WC predicts that TaIrAl (space group #189) has a density of states N(E) averaged over approximately E_F ± 0.2 eV of 0.392 states/eV per atom.
vdW-DF-cx gives AgInTe2 (space group R3m) a density of states N(E) averaged over approximately E_F ± 0.2 eV of 0.187 states/eV per atom, an average electron speed at the Fermi level of 3.486 10⁵ m/s, a G_Hill of 7.92 GPa, an E_VRH of 22.39 GPa, an elastic stiffness constant C11 of 61.24 GPa and an elastic stiffness constant C12 of 50.27 GPa.
LDA gives Ba2TiS2Te2 (space group #139) (lattice fixed to that of Ba2ZrS2Te2) a density of states N(E) averaged over approximately E_F ± 0.2 eV of 0.299 states/eV per atom.
TM gives Pt4CuAl3 (space group #123) a density of states N(E) averaged over approximately E_F ± 0.2 eV of 0.267 states/eV per atom.
OFR2 gives Mg2ZrPt4Ge (space group #123) a density of states N(E) averaged over approximately E_F ± 0.2 eV of 0.569 states/eV per atom.
PBEsol+SOC gives InB3Sb4 (space group #160) (at 10 GPa) a density of states N(E) averaged over approximately E_F ± 0.2 eV of 0.274 states/eV per atom.
LDA predicts that V5Ni (space group Cmmm) has a density of states N(E) averaged over approximately E_F ± 0.2 eV of 1.163 states/eV per atom.
r2SCAN gives SrAu3 (space group R-3m) a density of states N(E) averaged over approximately E_F ± 0.2 eV of 0.277 states/eV per atom, an average electron speed at the Fermi level of 8.177 10⁵ m/s, a polarization-averaged intraband plasma energy of 4.883 eV, an ab-plane unscreened plasma frequency of 5.708 eV, a Drude plasma frequency for light polarized along c of 2.520 eV and a product of resistivity and electron mean free path, averaged over directions of 19.64 10⁻¹⁶ Ω m².
r2SCAN predicts that Ba2CuSi (space group R3m) (on the lattice of Ba2PtSi) has a density of states N(E) averaged over approximately E_F ± 0.2 eV of 0.656 states/eV per atom, an average electron speed at the Fermi level of 3.232 10⁵ m/s, a polarization-averaged intraband plasma energy of 2.430 eV, an ab-plane unscreened plasma frequency of 2.717 eV, a Drude plasma frequency for light polarized along c of 1.716 eV and a bulk resistivity × MFP, c direction of 57.80 10⁻¹⁶ Ω m².
PBEsol predicts that ordered In0.25Ga0.75As0.25Sb0.75 (space group #160) (under biaxial strain of -3% in the (0001) plane) has a density of states N(E) averaged over approximately E_F ± 0.2 eV of 0.089 states/eV per atom, a strain energy E_s of 18.25 meV/atom and a ⟨σ_∥⟩ (tension positive) of -3.515 GPa.
AM05 gives Zr2Co2Sn (space group #65) a density of states N(E) averaged over approximately E_F ± 0.2 eV of 0.888 states/eV per atom.
mBEEF gives Sc2Ru3Ir (space group #166) a density of states N(E) averaged over approximately E_F ± 0.2 eV of 0.806 states/eV per atom.
LDA predicts that SbTe2 (space group #12) (lattice fixed to that of AsTe2) has a density of states N(E) averaged over approximately E_F ± 0.2 eV of 0.402 states/eV per atom.
LDA gives YCuP2 (space group I-4m2) a density of states N(E) averaged over approximately E_F ± 0.2 eV of 0.266 states/eV per atom.
LDA gives Mg3Ti2 (space group R-3m) (on the lattice of Mg3Hf2) a density of states N(E) averaged over approximately E_F ± 0.2 eV of 0.856 states/eV per atom.
WC predicts that TaSi2C3 (space group #156) (+2% uniaxial deformation along [0001]) has a density of states N(E) averaged over approximately E_F ± 0.2 eV of 0.432 states/eV per atom.